Computed values

| Compound | Space group | Case | Theory | Remark | Total spin population on the K atoms [electrons] | Total spin population on the O atoms [electrons] | Total spin population on the Si atoms [electrons] | Total spin population on the Zr atoms [electrons] |
|---|---|---|---|---|---|---|---|---|
| quartz (SiO2) | P3221, No. 154 | Zr-for-Si substitution paired with K in an interstitial position, defect charge 0, electron spin 1/2, point symmetry ~C1 | PBEsol on HSE06 geometries | this charge is never the stable one | 0.01 | 0.37 | 0.04 | 0.57 |